[rVV10] MnTaSe3 (space group P2_1/m), under an applied pressure of 2 GPa: magnetic moment = 0.0 μB per atom